Computed values

- Y2PdAg [P4/mmm], (110)-plane biaxial strain: +2%, cell clamped out of plane: LDA electronic DOS in a window of about ±0.2 eV centered on the Fermi energy 0.789 states/eV per atom, average in-plane stress (σxx + σyy)/2 (tensile > 0) 3.696 GPa
- HfZrS2Te2 [P-3m1], (0001)-plane biaxial strain: +1.5%, cell clamped out of plane: LDA electronic DOS in a window of about ±0.2 eV centered on the Fermi energy 0.316 states/eV per atom, average in-plane stress (σxx + σyy)/2 (tensile > 0) 1.640 GPa
- Sc3SnO [Pm-3m], same cell size and shape as La3SnO: AM05 electronic DOS in a window of about ±0.2 eV centered on the Fermi energy 1.632 states/eV per atom
- Ir2GeSb [Pmc21]: r²SCAN electronic DOS in a window of about ±0.2 eV centered on the Fermi energy 0.149 states/eV per atom
- LaZn2Al2 [P4/mmm]: HSE06 electronic DOS in a window of about ±0.2 eV centered on the Fermi energy 0.215 states/eV per atom, arithmetic mean of the Voigt and Reuss shear moduli 62.35 GPa, Hill Young's modulus EH 147.1 GPa, second-order elastic constant C11 150.5 GPa, second-order elastic constant C12 20.01 GPa, second-order elastic constant C13 52.94 GPa
- MgLaNiSi2 [I-4m2]: r²SCAN electronic DOS in a window of about ±0.2 eV centered on the Fermi energy 0.293 states/eV per atom, Drude plasma frequency for light polarized along c 3.271 eV, ρ × λ (directional average) 21.17 10⁻¹⁶ Ω m², ρ0λ within the basal plane 20.23 10⁻¹⁶ Ω m², (ρλ)_c 23.35 10⁻¹⁶ Ω m²
- IrRh3 [Pmmm]: r²SCAN+SOC electronic DOS in a window of about ±0.2 eV centered on the Fermi energy 1.178 states/eV per atom, mean carrier speed at the Fermi energy 4.307 10⁵ m/s
- SrCaN4 [C2], uniaxially strained by -1% along [010]: GGA-PBEsol electronic DOS in a window of about ±0.2 eV centered on the Fermi energy 0.424 states/eV per atom, elastic strain energy 0.227 meV per atom, uniaxial stress σ (positive in tension) -0.634 GPa
- InGaSe2 [R-3m]: WC electronic DOS in a window of about ±0.2 eV centered on the Fermi energy 0.405 states/eV per atom, mean carrier speed at the Fermi energy 7.406 10⁵ m/s
- Zr4C3O [Cmmm], on the lattice of Ti4C3O: HSE06 electronic DOS in a window of about ±0.2 eV centered on the Fermi energy 0.162 states/eV per atom
- RuWO5 [Amm2]: HISS electronic DOS in a window of about ±0.2 eV centered on the Fermi energy 0.148 states/eV per atom
- AuAg4Sn [C2/m]: LDA electronic DOS in a window of about ±0.2 eV centered on the Fermi energy 0.278 states/eV per atom
- CaLu2SbN [P4/mmm], same cell size and shape as CaLa2SbN: r²SCAN electronic DOS in a window of about ±0.2 eV centered on the Fermi energy 0.878 states/eV per atom, orientationally averaged unscreened plasma frequency 4.749 eV, ωp (basal plane) 4.434 eV, Drude plasma frequency for light polarized along c 5.324 eV, ρ × λ (directional average) 11.36 10⁻¹⁶ Ω m², ρ0λ within the basal plane 12.55 10⁻¹⁶ Ω m²
- tetragonal diplatinum silicide, uniaxially strained by +2% along [001]: r²SCAN+SOC electronic DOS in a window of about ±0.2 eV centered on the Fermi energy 0.239 states/eV per atom, mean carrier speed at the Fermi energy 10.57 10⁵ m/s, elastic strain energy 3.596 meV per atom, uniaxial stress σ (positive in tension) 3.664 GPa
- Zr4Si2CN [P-3m1]: LDA electronic DOS in a window of about ±0.2 eV centered on the Fermi energy 0.359 states/eV per atom
- Cd3Ag [Cmmm]: r²SCAN+SOC electronic DOS in a window of about ±0.2 eV centered on the Fermi energy 0.291 states/eV per atom, mean carrier speed at the Fermi energy 11.43 10⁵ m/s